Simulation summary

DD-PBE0 on HSE06 geometries run on monoclinic zirconium(IV) oxide, Nb–vacancy defect pair (Nb(Zr)–V(O)), charge -2, spin 1/2, on the O site with 4 Zr at a mean 2.21 Å, about C1 symmetry, nucleus: Zr with 7 O at 2.05 to 2.28 Å, 3.47 Å from the atom with the most spin (remark: hardly checked against measurements for such a metal; the isotropic part is numerically unsure by about 3 MHz; the isotropic part lacks core polarization) finished: isotropic hyperfine parameter a for zirconium-91 = -8.79 MHz